Computed values

Calculations on the band of the Si-O stretch of O bonded to Hf and Si (one mode per cell) at the reacting site before the step O-Hf(C5H5)(NMe2)(OH)* + H2O → O-Hf(C5H5)(OH)2* + HNMe2 (earlier: HfCp(NMe2)3 binds at O-H and loses NMe2 as HNMe2, then H2O replaces the grafted group's NMe2 with OH, releasing HNMe2) on α-cristobalite SiO2(101) slab bearing 4.9 single silanols (≡Si-OH) per square nanometer of surface (1.6 nm² cell) with PBEsol yield an average length of the stretching bonds of 1.609 Å.
Calculations on the band of the N-C stretch of CH3 bonded to N (mixed with the N-C stretch of CH2 bonded to C and N; C-C stretch of CH3 bonded to C; the highest in wavenumber of 3 such; one mode per cell) at the reacting site after the step N-H* + Hf(NEtMe)4 → N-Hf(NEtMe)3* + HNEtMe on NH2/NH-terminated β-Si3N4(0001) (6.0 NH2 nm⁻², 6.0 NH nm⁻²) (1.5 nm² cell) with rev-vdW-DF2 (remark: the product may have lower forms) yield an average length of the stretching bonds of 1.456 Å.
With PBEsol, we obtain for the band of the Si-H stretch of SiH bonded to three Si (the higher in wavenumber of 2 such; one mode per cell) at the reacting site after the step Si-H* + Hf(NEt2)4 → Si-Hf(NEt2)3* + HNEt2 on Si(100)-(2×1), with one H on each dimer atom (1.2 nm² cell) (remark: the product may have lower forms) an average length of the stretching bonds of 1.507 Å.
Calculations on the band of the Ti-O stretch of O bonded to Mo and Ti (the lower in wavenumber of 2 such; one mode per cell) at the reacting site after the step MoO2Cl2 → MoO2Cl* + Cl* on bare TiN(100) surface with no adsorbates (1.2 nm² cell) with rev-vdW-DF2 (remark: the product may have lower forms) yield an average length of the stretching bonds of 2.022 Å.
With r²SCAN+rVV10, we obtain for the band of the antisymmetric C-H stretch of CH3 bonded to Al and Mo (one mode per cell) at the reacting site after the step AlMe3 → AlMe2* + Me* on bare Mo(110) (1.1 nm² cell) (remark: the product may have lower forms) an average length of the stretching bonds of 1.095 Å and a bond-parallel Cartesian force constant k_∥ between the two bonded atoms of 30.0 eV/Å².
With r²SCAN+rVV10, we obtain for the band of the O-Zn stretch of Zn bonded to two O (mixed with the In-O stretch of O bonded to Ga, In and Zn; one mode per cell) at the reacting site after the step O-H* + O-ZnEt* → (O)2Zn* + C2H6 (earlier: ZnEt2 binds at O-H and loses Et as C2H6) on amorphous InGaZnO4 with a surface OH density of 6.9 nm⁻² (1.2 nm² cell) (remark: one small patch, and a learned potential made the glass; the product may have lower forms) an average length of the stretching bonds of 1.818 Å, a bond-parallel Cartesian force constant k_∥ between the two bonded atoms of 16.2 eV/Å² and a weight of the assigned motion in the band of 53 %.
Calculations on the band of the C-C stretch of CH bonded to two C and Ru (the higher in wavenumber of 2 such; 2 modes per cell) at the reacting site after the step RuCp2 → Ru(C5H5)* + C5H5* on Cu(111) with no preadsorbed species (0.9 nm² cell) with r²SCAN+rVV10 (remark: the product may have lower forms) yield an average length of the stretching bonds of 1.432 Å and a bond-parallel Cartesian force constant k_∥ between the two bonded atoms of 27.7 eV/Å².
With rev-vdW-DF2, we obtain for the band of the Mo-Cl stretch of Cl bonded to Mo (one mode per cell) at the reacting site after the step MoO2Cl2 → MoOCl2* + O* on Ir(111) with no preadsorbed species (1.0 nm² cell) (remark: the product may have lower forms) an average length of the stretching bonds of 2.263 Å.